Computed values

[r²SCAN] La2Ni5B4 (C2/m), (20-1)-oriented surface, outermost layer B, subsurface La: change in distance of the outermost B atoms from the slab midplane on relaxation = -0.15 Å
[r²SCAN] Ca5CuO6 (C2/m), (111)-oriented surface, outermost layer Ca2O2, subsurface CaCuO2: change in distance of the outermost Ca atoms from the slab midplane on relaxation = 0.05 Å
[r²SCAN] LiRuO2 (Pnnm), (301)-oriented surface, outermost layer LiRuO2, subsurface LiRuO2: change in distance of the outermost O atoms from the slab midplane on relaxation = 0.00 Å, change in distance of the outermost Li atoms from the slab midplane on relaxation = -0.03 Å, change in distance of the outermost Ru atoms from the slab midplane on relaxation = -0.24 Å
[r²SCAN] MgB2O4 (C2/c), (110)-oriented surface, outermost layer O, subsurface B: change in distance of the outermost O atoms from the slab midplane on relaxation = -0.03 Å
[r²SCAN] ScPtZn2 (Pmmn), (001)-oriented surface, outermost layer 2 Zn, subsurface Pt: change in distance of the outermost Zn atoms from the slab midplane on relaxation = -0.01 Å
[r²SCAN] Ag2MgSnS4 (P-42m), (001)-oriented surface, outermost layer a half-occupied layer of Ag, subsurface 2 S: change in distance of the outermost Ag atoms from the slab midplane on relaxation = -1.17 Å
[r²SCAN] MgIn8 (I4/mmm), (100)-oriented surface, outermost layer 3 In, subsurface MgIn2: change in distance of the outermost In atoms from the slab midplane on relaxation = -0.07 Å
[r²SCAN] Ba2CaB6O12 (R-3c), (0001)-oriented surface, outermost layer Ba, subsurface B3O6: change in distance of the outermost Ba atoms from the slab midplane on relaxation = -0.59 Å
[r²SCAN] HfNbC2 (R-3m), (10-11)-oriented surface, outermost layer a half-occupied layer of Hf, subsurface C: change in distance of the outermost Hf atoms from the slab midplane on relaxation = -0.12 Å
[r²SCAN] Sc6Al2O (Fm-3m), (111)-oriented surface, outermost layer a half-occupied layer of O, subsurface Sc3Al: change in distance of the outermost O atoms from the slab midplane on relaxation = -0.37 Å
[r²SCAN] TiCu2 (Cmcm), (001) surface, ending in TiCu2 over TiCu2: change in distance of the outermost Ti atoms from the slab midplane on relaxation = 0.03 Å, change in distance of the outermost Cu atoms from the slab midplane on relaxation = -0.06 Å
[r²SCAN] tetragonal LaC2 (I4/mmm), (001) surface, ending in C over La: change in distance of the outermost C atoms from the slab midplane on relaxation = -0.03 Å